Simulation summary

wurtzite GaN in P63mc, C on Ga's site next to Zn on Ga's site
functional: HSE06
remark: shallow levels aren't counted
highest stable charge: 1 e
lowest stable charge: 0 e